[optB88-vdW] Ta16V2N9 (C2/m), closely spaced dopants (remark: doubtful: it includes the strain energy of another functional's geometry): pair binding energy (negative = bound) = 0.017 eV